{"compound": "clean Cu(111) surface after addition of 1.5 S/nm²", "system": "recoil ejection of CuS from the surface, kick along the outward normal to the group CuS as a whole with ligands that it shared with its neighbours, which has 9 Cu-Cu and 2 S-Cu bonds to the surface and whose Cu lies 1.60 Å below the highest atom, 0.66 nm² cell at 0 K", "method": "r²SCAN molecular dynamics", "remark": "not checked against measurements", "outward kinetic energy left to the CuS once it has escaped (estimated after a recoil of 9.019 eV) [eV]": 1.01}